Computed values

r2SCAN predicts that Sr2IrPtSi2 (P-4m2) (remark: doubtful: the cell and its end members may not have kept one structure) has a formation energy referenced to the P4/nmm phases of SrIrSi and SrPtSi of -4.113 meV per atom.